{"compound": "an isolated pair of neutral Fe and Ga atoms", "system": "lowest electronic state found, relative to the separate atoms", "method": "scalar-relativistic r²SCAN", "remark": "not checked against measurements", "E_int at R = 2 Å [eV]": -1.095, "E_int at R = 2.2 Å [eV]": -1.795}
{"compound": "Ne + Te system (two neutral atoms in free space)", "system": "lowest electronic state found, relative to the separate atoms", "method": "scalar-relativistic CCSD(T)", "remark": "not checked against measurements", "E_int at R = 1.1 Å [eV]": 55.60, "E_int at R = 1.2 Å [eV]": 35.08, "E_int at R = 1.3 Å [eV]": 22.52, "E_int at R = 1.4 Å [eV]": 14.74, "E_int at R = 1.5 Å [eV]": 9.877, "E_int at R = 1.6 Å [eV]": 6.794}
{"compound": "an isolated pair of neutral C and Os atoms", "system": "lowest electronic state found, relative to the separate atoms", "method": "scalar-relativistic LDA", "remark": "not checked against measurements; lacks spin-orbit coupling, which matters here", "E_int at R = 1.4 Å [eV]": -5.865, "E_int at R = 1.5 Å [eV]": -7.746}
{"compound": "Se + Xe system (two neutral atoms in free space)", "system": "lowest electronic state found, relative to the separate atoms", "method": "scalar-relativistic MP2", "remark": "not checked against measurements", "E_int at R = 0.8 Å [eV]": 555.0, "E_int at R = 0.9 Å [eV]": 346.7, "E_int at R = 1 Å [eV]": 225.4, "E_int at R = 1.1 Å [eV]": 151.4, "E_int at R = 1.2 Å [eV]": 103.4, "E_int at R = 1.3 Å [eV]": 70.87}
{"compound": "Be + K system (two neutral atoms in free space)", "system": "lowest electronic state found, relative to the separate atoms", "method": "scalar-relativistic r²SCAN", "remark": "not checked against measurements", "E_int at R = 0.07 Å [eV]": 9809.0, "E_int at R = 0.1 Å [eV]": 5827.4, "E_int at R = 0.125 Å [eV]": 4112.9, "E_int at R = 0.15 Å [eV]": 3059.1, "E_int at R = 0.2 Å [eV]": 1871.1, "E_int at R = 0.25 Å [eV]": 1227.8}
{"compound": "Li + O system (two neutral atoms in free space)", "system": "lowest electronic state found, relative to the separate atoms", "method": "scalar-relativistic ωB97M-V", "remark": "not checked against measurements", "E_int at R = 0.6 Å [eV]": 40.17, "E_int at R = 0.7 Å [eV]": 26.38, "E_int at R = 0.8 Å [eV]": 16.51, "E_int at R = 0.9 Å [eV]": 8.961, "E_int at R = 1 Å [eV]": 3.883, "E_int at R = 1.1 Å [eV]": 0.652}
{"compound": "B + Mn system (two neutral atoms in free space)", "system": "lowest electronic state found, relative to the separate atoms", "method": "scalar-relativistic Hartree-Fock", "remark": "not checked against measurements", "E_int at R = 1.4 Å [eV]": 5.155, "E_int at R = 1.5 Å [eV]": 3.431, "E_int at R = 1.6 Å [eV]": 2.209}
{"compound": "Si + Xe system (two neutral atoms in free space)", "system": "lowest electronic state found, relative to the separate atoms", "method": "scalar-relativistic PBE0", "remark": "not checked against measurements", "E_int at R = 0.25 Å [eV]": 7982.3, "E_int at R = 0.3 Å [eV]": 5328.0, "E_int at R = 0.35 Å [eV]": 3666.0, "E_int at R = 0.4 Å [eV]": 2579.8, "E_int at R = 0.45 Å [eV]": 1872.1, "E_int at R = 0.5 Å [eV]": 1399.8}
{"compound": "an isolated pair of neutral Nb and Ta atoms", "system": "lowest electronic state found, relative to the separate atoms", "method": "scalar-relativistic MP2", "remark": "not checked against measurements; lacks spin-orbit coupling, which matters here", "E_int at R = 1.1 Å [eV]": 122.9, "E_int at R = 1.2 Å [eV]": 72.01, "E_int at R = 1.3 Å [eV]": 40.49}
{"compound": "an isolated pair of neutral Li and Mn atoms", "system": "lowest electronic state found, relative to the separate atoms", "method": "scalar-relativistic MP2", "remark": "not checked against measurements", "E_int at R = 0.07 Å [eV]": 9426.7, "E_int at R = 0.1 Å [eV]": 5560.4, "E_int at R = 0.125 Å [eV]": 3912.3, "E_int at R = 0.15 Å [eV]": 2892.3, "E_int at R = 0.2 Å [eV]": 1714.6, "E_int at R = 0.25 Å [eV]": 1076.5}
{"compound": "an isolated pair of neutral Be and Co atoms", "system": "lowest electronic state found, relative to the separate atoms", "method": "scalar-relativistic MP2", "remark": "not checked against measurements; far from CCSD(T), as second order isn't enough", "E_int at R = 1 Å [eV]": 14.53, "E_int at R = 1.5 Å [eV]": -1.334}
{"compound": "Ca + As system (two neutral atoms in free space)", "system": "lowest electronic state found, relative to the separate atoms", "method": "scalar-relativistic MP2", "remark": "not checked against measurements", "E_int at R = 0.2 Å [eV]": 12014.8, "E_int at R = 0.25 Å [eV]": 7322.8, "E_int at R = 0.3 Å [eV]": 4751.0, "E_int at R = 0.35 Å [eV]": 3262.8, "E_int at R = 0.4 Å [eV]": 2345.9, "E_int at R = 0.45 Å [eV]": 1695.1}
{"compound": "an isolated pair of neutral I and Pt atoms", "system": "lowest electronic state found, relative to the separate atoms", "method": "scalar-relativistic Hartree-Fock", "remark": "not checked against measurements", "E_int at R = 0.4 Å [eV]": 8813.3, "E_int at R = 0.45 Å [eV]": 6147.0, "E_int at R = 0.5 Å [eV]": 4444.9, "E_int at R = 0.6 Å [eV]": 2493.2, "E_int at R = 0.7 Å [eV]": 1447.0, "E_int at R = 0.8 Å [eV]": 865.0}
{"compound": "an isolated pair of neutral F and Lu atoms", "system": "lowest electronic state found, relative to the separate atoms", "method": "scalar-relativistic LDA", "remark": "not checked against measurements", "E_int at R = 1.1 Å [eV]": 28.51, "E_int at R = 1.2 Å [eV]": 14.17, "E_int at R = 1.3 Å [eV]": 4.922, "E_int at R = 1.4 Å [eV]": -0.979, "E_int at R = 1.5 Å [eV]": -4.626, "E_int at R = 1.6 Å [eV]": -6.759}
{"compound": "Cl + Br system (two neutral atoms in free space)", "system": "lowest electronic state found, relative to the separate atoms", "method": "scalar-relativistic ωB97M-V", "remark": "not checked against measurements", "E_int at R = 1.1 Å [eV]": 72.80, "E_int at R = 1.2 Å [eV]": 45.99, "E_int at R = 1.3 Å [eV]": 28.25, "E_int at R = 1.4 Å [eV]": 16.65, "E_int at R = 1.5 Å [eV]": 9.139, "E_int at R = 1.6 Å [eV]": 4.331}
{"compound": "O + Kr system (two neutral atoms in free space)", "system": "lowest electronic state found, relative to the separate atoms", "method": "scalar-relativistic MP2", "remark": "not checked against measurements", "E_int at R = 1.6 Å [eV]": 1.729, "E_int at R = 1.8 Å [eV]": 1.327, "E_int at R = 2 Å [eV]": 1.419, "E_int at R = 2.2 Å [eV]": 0.711, "E_int at R = 2.4 Å [eV]": 0.332, "E_int at R = 2.6 Å [eV]": 0.141}
{"compound": "Al + Re system (two neutral atoms in free space)", "system": "lowest electronic state found, relative to the separate atoms", "method": "scalar-relativistic Hartree-Fock", "remark": "not checked against measurements", "E_int at R = 0.6 Å [eV]": 772.6, "E_int at R = 0.7 Å [eV]": 456.6, "E_int at R = 0.8 Å [eV]": 286.1}
{"compound": "K + Os system (two neutral atoms in free space)", "system": "lowest electronic state found, relative to the separate atoms", "method": "scalar-relativistic CCSD(T)", "remark": "not checked against measurements; lacks spin-orbit coupling, which matters here", "E_int at R = 1 Å [eV]": 141.3, "E_int at R = 1.1 Å [eV]": 89.63, "E_int at R = 1.2 Å [eV]": 57.86, "E_int at R = 1.3 Å [eV]": 37.64, "E_int at R = 1.4 Å [eV]": 24.48, "E_int at R = 1.5 Å [eV]": 15.55}
{"compound": "Tc + Ir system (two neutral atoms in free space)", "system": "lowest electronic state found, relative to the separate atoms", "method": "scalar-relativistic PBE0", "remark": "not checked against measurements", "E_int at R = 0.8 Å [eV]": 671.8, "E_int at R = 0.9 Å [eV]": 395.6, "E_int at R = 1 Å [eV]": 235.8}
{"compound": "free pair of neutral beryllium atoms", "system": "lowest electronic state found, relative to the separate atoms", "method": "scalar-relativistic MP2", "remark": "not checked against measurements", "E_int at R = 0.05 Å [eV]": 3515.5, "E_int at R = 0.07 Å [eV]": 2280.3, "E_int at R = 0.1 Å [eV]": 1402.8, "E_int at R = 0.125 Å [eV]": 1019.7, "E_int at R = 0.15 Å [eV]": 777.5, "E_int at R = 0.2 Å [eV]": 491.7}
{"compound": "Cr + Rb system (two neutral atoms in free space)", "system": "lowest electronic state found, relative to the separate atoms", "method": "scalar-relativistic r²SCAN", "remark": "not checked against measurements", "E_int at R = 0.25 Å [eV]": 9283.3, "E_int at R = 0.3 Å [eV]": 6120.6, "E_int at R = 0.35 Å [eV]": 4171.1, "E_int at R = 0.4 Å [eV]": 2850.7, "E_int at R = 0.45 Å [eV]": 2020.8, "E_int at R = 0.5 Å [eV]": 1483.3}
{"compound": "Be + Ar system (two neutral atoms in free space)", "system": "lowest electronic state found, relative to the separate atoms", "method": "scalar-relativistic MP2", "remark": "not checked against measurements", "E_int at R = 0.3 Å [eV]": 809.7, "E_int at R = 0.35 Å [eV]": 568.4, "E_int at R = 0.4 Å [eV]": 409.5, "E_int at R = 0.45 Å [eV]": 303.2, "E_int at R = 0.5 Å [eV]": 231.2, "E_int at R = 0.6 Å [eV]": 145.9}
{"compound": "Li + Zr system (two neutral atoms in free space)", "system": "lowest electronic state found, relative to the separate atoms", "method": "scalar-relativistic LDA", "remark": "not checked against measurements", "E_int at R = 0.35 Å [eV]": 764.0, "E_int at R = 0.4 Å [eV]": 550.9, "E_int at R = 0.45 Å [eV]": 402.2, "E_int at R = 0.5 Å [eV]": 298.4, "E_int at R = 0.6 Å [eV]": 173.0, "E_int at R = 0.7 Å [eV]": 106.8}
{"compound": "an isolated pair of neutral Mg and Mn atoms", "system": "lowest electronic state found, relative to the separate atoms", "method": "scalar-relativistic MP2", "remark": "not checked against measurements", "E_int at R = 1.1 Å [eV]": 39.92, "E_int at R = 2.6 Å [eV]": 0.544, "E_int at R = 2.8 Å [eV]": 0.253, "E_int at R = 3 Å [eV]": 0.097}
{"compound": "Co + In system (two neutral atoms in free space)", "system": "lowest electronic state found, relative to the separate atoms", "method": "scalar-relativistic LDA", "remark": "not checked against measurements", "E_int at R = 0.7 Å [eV]": 605.0, "E_int at R = 0.8 Å [eV]": 365.9, "E_int at R = 0.9 Å [eV]": 230.5, "E_int at R = 1 Å [eV]": 147.2, "E_int at R = 1.1 Å [eV]": 94.12, "E_int at R = 1.2 Å [eV]": 59.00}
{"compound": "an isolated pair of neutral F and Sn atoms", "system": "lowest electronic state found, relative to the separate atoms", "method": "scalar-relativistic PBE0", "remark": "not checked against measurements", "E_int at R = 1.1 Å [eV]": 43.04, "E_int at R = 1.2 Å [eV]": 23.72, "E_int at R = 1.3 Å [eV]": 11.70, "E_int at R = 1.4 Å [eV]": 4.380, "E_int at R = 1.5 Å [eV]": 0.007, "E_int at R = 1.6 Å [eV]": -2.527}
{"compound": "Sn + Os system (two neutral atoms in free space)", "system": "lowest electronic state found, relative to the separate atoms", "method": "scalar-relativistic Hartree-Fock", "remark": "not checked against measurements", "E_int at R = 0.4 Å [eV]": 8329.0, "E_int at R = 0.45 Å [eV]": 5770.4, "E_int at R = 0.5 Å [eV]": 4129.7, "E_int at R = 0.6 Å [eV]": 2268.6, "E_int at R = 0.7 Å [eV]": 1302.7, "E_int at R = 0.8 Å [eV]": 767.5}
{"compound": "Al + As system (two neutral atoms in free space)", "system": "lowest electronic state found, relative to the separate atoms", "method": "scalar-relativistic MP2", "remark": "not checked against measurements", "E_int at R = 1.1 Å [eV]": 45.38, "E_int at R = 1.2 Å [eV]": 30.39, "E_int at R = 1.3 Å [eV]": 20.11, "E_int at R = 1.4 Å [eV]": 12.87, "E_int at R = 1.5 Å [eV]": 7.758, "E_int at R = 1.6 Å [eV]": 4.204}
{"compound": "K + Te system (two neutral atoms in free space)", "system": "lowest electronic state found, relative to the separate atoms", "method": "scalar-relativistic r²SCAN", "remark": "not checked against measurements", "E_int at R = 2 Å [eV]": 3.709, "E_int at R = 2.2 Å [eV]": 0.801, "E_int at R = 2.4 Å [eV]": -0.772, "E_int at R = 2.6 Å [eV]": -1.576}
{"compound": "La + Ta system (two neutral atoms in free space)", "system": "lowest electronic state found, relative to the separate atoms", "method": "scalar-relativistic LDA", "remark": "not checked against measurements", "E_int at R = 0.9 Å [eV]": 475.0, "E_int at R = 1 Å [eV]": 296.1}
{"compound": "Sb + Pt system (two neutral atoms in free space)", "system": "lowest electronic state found, relative to the separate atoms", "method": "scalar-relativistic LDA", "remark": "not checked against measurements", "E_int at R = 0.4 Å [eV]": 8572.5, "E_int at R = 0.45 Å [eV]": 5964.9, "E_int at R = 0.5 Å [eV]": 4296.0, "E_int at R = 0.6 Å [eV]": 2389.1, "E_int at R = 0.7 Å [eV]": 1374.3, "E_int at R = 0.8 Å [eV]": 812.6}
{"compound": "Li + Cr system (two neutral atoms in free space)", "system": "lowest electronic state found, relative to the separate atoms", "method": "scalar-relativistic CCSD(T)", "remark": "not checked against measurements", "E_int at R = 0.07 Å [eV]": 9108.7, "E_int at R = 0.1 Å [eV]": 5382.6, "E_int at R = 0.125 Å [eV]": 3792.4, "E_int at R = 0.15 Å [eV]": 2810.4, "E_int at R = 0.2 Å [eV]": 1680.1, "E_int at R = 0.25 Å [eV]": 1064.4}